Q: What does GGA-PBE give for a thin film exposing the (001) face of Ta2NbGe6 (about 14 Å thick ({0001} on the underlying hexagonal axes))?
A: The work function is 4.37 eV.

Task: estimate the optB86b-vdW result for a sheet of WMoSe3S (remark: doubtful).
Answer: ionization energy 5.38 eV

Task: estimate the PBE+D3(BJ) result for CuAl2S4 [R3m].
Answer: lattice constant a 3.544 Å, lattice constant c 35.46 Å, density 3.173 g/cm³, mean distance to the nearest neighbour 2.265 Å and mean spacing of the layers 11.82 Å

Task: estimate the GGA-PBE result for Ba2CuO2Br [R-3m].
Answer: calculated widest gap near the Fermi level 2.281 eV and calculated gap between filled and empty levels 2.281 eV

Q: What does TPSS give for the (100) surface plane of ordered Si0.5Ge0.5O2 [No. 4] (4.4 Å film)?
A: The ionization energy is 8.43 eV.

Q: What does MACE-MPA-0 (machine-learned potential) give for a neutral vacant Ga site in Nb2GaC MAX phase [No. 194] (32-atom cell, from the pure elements)?
A: The formation energy is 2.35 eV.

Task: estimate the PET-OMAD-S (machine-learned potential) result for a neutral vacant Ti site in L12 TiZn3 (32-atom cell, Ti-rich).
Answer: formation energy 1.96 eV

Task: estimate the GGA-PBE result for the (100) surface plane of Ni3Fe [No. 59] (4.1 Å film).
Answer: mean distance to the nearest neighbour 2.426 Å, distance between the film's outermost nuclei 1.976 Å and shortest distance between two atoms 2.422 Å

Task: estimate the r²SCAN result for substitutional C on the N site (next to 6 In) in YIn3N4 [No. 221] (12.5% C).
Answer: lattice constant a 4.751 Å, mean distance from the doped site to its 6 nearest neighbours 2.369 Å and change in volume per atom 1.224 %

Task: estimate the optB88-vdW result for the (110) surface plane of IrCoCdSi [No. 99] (8.0 Å film) (remark: doubtful: it includes the strain energy of another functional's geometry).
Answer: surface energy 1.72 J/m²

Q: What does HSE give for Bi4O4Cl3Br [Amm2]?
A: The calculated smallest direct gap is 3.446 eV.

Q: What does DFT-LDA give for the (001) surface plane of cotunnite-type PbF2 (3.8 Å film)?
A: The ionization energy is 6.64 eV.

Q: What does PW91 give for cubic antiperovskite K3AuO?
A: The formation energy is -0.79 eV per atom.

Q: What does PBE0 give for In4AlP2As3 [Cm]?
A: The calculated band gap is 1.75 eV.

Q: What does DFT-LDA give for SnHfS3 [Pnma]?
A: The calculated band gap is 0.78 eV.

Task: estimate the MACE-MPA-0 (machine-learned potential) result for Y2TaNbO8 [No. 5].
Answer: shear modulus (Hill average) 62.61 GPa, Young's modulus (Hill average) 163.7 GPa and Poisson's ratio (Hill average) 0.307

Task: estimate the GGA-PBEsol result for the (001) surface plane of CrB-type ZrPt (12.8 Å film).
Answer: mean distance to the nearest neighbour 2.706 Å, distance between the film's outermost nuclei 10.52 Å and shortest distance between two atoms 2.676 Å

Q: What does GGA-PBE give for a 2D sheet of ordered HfTe1.5S1.5 (under +1% of biaxial strain in its plane)?
A: The calculated gap between filled and empty levels is 0.000 eV.

Q: What does r2SCAN+SOC give for the (001) surface plane of ThB12 [No. 225] (7.6 Å film)?
A: The work function is 4.98 eV.

Q: What does revPBE give for the (010) surface plane of HfVO4 [No. 65] (6.7 Å film) (remark: doubtful)?
A: The spin polarisation near the Fermi level is 100 %.

Q: What does PET-OMat-S (machine-learned potential) give for the (010) surface plane of Mn2V2O7 [No. 12] (8.5 Å film)?
A: The surface energy is 0.60 J/m².

Q: What does PET-MAD-S 1.6 (machine-learned potential) give for In4Ga2P3Sb3 [No. 5]?
A: The shear modulus (Hill average) is 29.17 GPa, the Young's modulus (Hill average) is 74.27 GPa, the Poisson's ratio (Hill average) is 0.273, the Vickers hardness (empirical estimate) is 4.405 GPa, the longitudinal speed of sound in a polycrystal is 4.221 km/s and the transverse speed of sound in a polycrystal is 2.358 km/s.

Q: What does r²SCAN give for the (10-10) surface plane of AgPd2AuSn2 [No. 164] (12.1 Å film) (remark: doubtful: the cells may differ in a second way, such as a distortion that only some of them made, so their differences needn't come from the stated change)?
A: The work function is 4.53 eV.

Task: estimate the GGA-PBEsol result for a neutral Sn-on-Si antisite defect (site 3 of 4) in ordered Sn0.2Si0.8C [No. 160] (40-atom cell).
Answer: mean outward shift of the defect site's first shell of neighbours 0.176 Å and largest shift of a host atom 0.207 Å